First-principles data

When V_{Zn}^{×} in N6Zn [#1] (28-atom supercell, Zn-rich conditions) is calculated with LDA (remark: doubtful: it includes the strain energy of another functional's geometry), the energy of formation is 5.2 eV.

When a neutral Ga vacancy in Ag2Ga2STe3 [C2] (32-atom cell, from the pure elements) is calculated with HSE06 (remark: doubtful: it includes the strain energy of another functional's geometry), the energy of formation is 3.8 eV.

We ran r2SCAN+SOC on a neutral In vacancy (11-fold site) in ZrIrIn5 [P4/mmm] (28-atom cell, from the pure elements) (remark: doubtful: it includes the strain energy of another functional's geometry) and found that its energy of formation is 0.7 eV.

When Ne_{i}^{×} in Ca2P3Pt7Sc [#119] (vs. pure elements, 26 atoms/cell) is calculated with SevenNet-l3i5 (machine-learned potential), the energy of formation is 0.4 eV.

When V_{Ga}^{×} (next to 2 As and 2 P) in As4Ga3In2P [#8] (vs. pure elements, 30 atoms/cell) is calculated with SevenNet-0+D3(BJ) (machine-learned potential), the energy of formation is 2.2 eV.

We ran AM05 on V_{H}^{×} (2-fold site) in BaCa2H14Ti2 [#139] (vs. pure elements, 38 atoms/cell) (remark: doubtful: it includes the strain energy of another functional's geometry) and found that its energy of formation is 0.8 eV.

We ran mBEEF on Al_{i}^{×} in AlAs3In3P [#6] (vs. pure elements, 32 atoms/cell) (remark: doubtful: it includes the strain energy of another functional's geometry) and found that its energy of formation is 3.3 eV.

We ran LDA on a neutral Zn vacancy in Hf2ZnC [R-3m] (28-atom cell, from the pure elements) (remark: doubtful: it includes the strain energy of another functional's geometry) and found that its energy of formation is 1.8 eV.

When V_{In}^{×} (site 6 of 6) in AlGaIn6N8 [#8] (vs. pure elements, 32 atoms/cell) is calculated with PBEsol, the energy of formation is 6.4 eV.

We ran r2SCAN+rVV10 on B_{i}^{×} in Ga3NiSr [#107] (vs. pure elements, 25 atoms/cell) (remark: doubtful: it includes the strain energy of another functional's geometry) and found that its energy of formation is 1.3 eV.

We ran SCAN+rVV10 on Zr_{Ti}^{×} in OPdTi2Zr [#140] (vs. pure elements, 30 atoms/cell) (remark: doubtful: it includes the strain energy of another functional's geometry) and found that its energy of formation is 0.3 eV.

When V_{Al}^{×} (site 1 of 3) in AgAl6 [#139] (35-atom supercell, Ag-rich conditions) is calculated with LAK (remark: doubtful: it includes the strain energy of another functional's geometry), the energy of formation is 0.9 eV.

When V_{Al}^{×} in Heusler AlAu2Sc (vs. pure elements, 32 atoms/cell) is calculated with PBEsol (remark: doubtful), the energy of formation is 2.0 eV.

We ran PET-OMat-S (machine-learned potential) on V_{Nb}^{×} (5-fold site) in Nb6Si5 [#15] (44-atom supercell, Si-rich conditions) and found that its energy of formation is 1.2 eV.

We ran PBEsol on V_{Pd}^{×} (12-fold site) in Pd6Sb2Sn [#189] (vs. pure elements, 27 atoms/cell) and found that its energy of formation is 1.0 eV.

We ran MACE-MPA-0 (machine-learned potential) on a neutral Li interstitial in Hf2TiV2Se10 [P-3m1] (45-atom cell, from the pure elements) (remark: doubtful: it includes the strain energy of another functional's geometry) and found that its energy of formation is -1.8 eV.

When Ru_{V}^{×} (site 2 of 2) in IrRu5V2 [#38] (vs. pure elements, 32 atoms/cell) is calculated with r2SCAN+SOC, the energy of formation is 0.4 eV.

We ran PBEsol on a neutral Ba-on-Ca antisite in Ba5Ca [Amm2] (36-atom cell, Ca-rich) and found that its energy of formation is 0.0 eV.

When a neutral Ga vacancy (site 3 of 3) in Ga6AlAs7 [Imm2] (28-atom cell, from the pure elements) is calculated with PBEsol, the energy of formation is 3.3 eV.

When V_{Co}^{×} in Ca2CoNi3P4 [#115] (vs. pure elements, 40 atoms/cell) is calculated with PBEsol, the energy of formation is 1.1 eV.

We ran PBEsol on V_{Zr}^{×} in Hf3N4Zr [#160] (vs. pure elements, 32 atoms/cell) and found that its energy of formation is 3.7 eV.

We ran PBEsol on Ru_{Pt}^{×} (site 3 of 3) in Pt5RuTi2 [#55] (vs. pure elements, 32 atoms/cell) and found that its energy of formation is 0.7 eV.

We ran PET-OMat-S+D3(BJ) (machine-learned potential) on V_{Ga}^{×} (site 2 of 4) in Al2As5Ga4P [#6] (vs. pure elements, 24 atoms/cell) and found that its energy of formation is 3.6 eV.

When V_{Ni}^{×} (4-fold site) in As4Ca2NbNi3 [#115] (vs. pure elements, 30 atoms/cell) is calculated with HSE06 (remark: doubtful: it includes the strain energy of another functional's geometry), the energy of formation is 1.3 eV.